Computed values

Calculations on MgO8S2Sr [P-3m1] (on the lattice of CaMgS2O8) with HSE yield a calculated electronic band gap of 8.14 eV.